Computed values

When the SrLaIr₂Ga₂(11-20) surface (space group P-3m1) (8.6 Å thin film) is calculated with r2SCAN+rVV10+SOC (remark: doubtful: it includes the strain energy of another functional's geometry), the specific surface energy is 1.2 J/m2. We ran PBEsol on the (110) surface of TiNb2Mn3 (space group P4/mmm) (8.5 Å film) and found that its specific surface energy is 2.9 J/m2. We ran HSE06 on the (100) surface of Ba2IrO3 (space group Immm) (7.7 Å film) (remark: doubtful: it includes the strain energy of another functional's geometry) and found that its specific surface energy is 1.1 J/m2. We ran HSE06 on the ScHf₄Zn₅(101) surface (space group P4/mmm) (9.6 Å thin film) (remark: doubtful: it includes the strain energy of another functional's geometry) and found that its specific surface energy is 1.9 J/m2. When the MgCdSSe(100) surface (space group Pmn2₁) (4.2 Å thin film) is calculated with LDA (remark: doubtful: it includes the strain energy of another functional's geometry), the specific surface energy is 0.5 J/m2. We ran PBEsol on the Rb₃AuI₂(100) surface (space group I4/mmm) (7.6 Å thin film) and found that its specific surface energy is 0.2 J/m2. We ran BEEF-vdW on the (110) surface of Sc5SnBi4 (space group I4/m) (13.2 Å film) (remark: doubtful: it includes the strain energy of another functional's geometry) and found that its specific surface energy is 0.7 J/m2. We ran MEAM (force field) on the TiPd₇(100) surface (space group I4/mmm) (9.7 Å thin film) and found that its specific surface energy is 2.1 J/m2.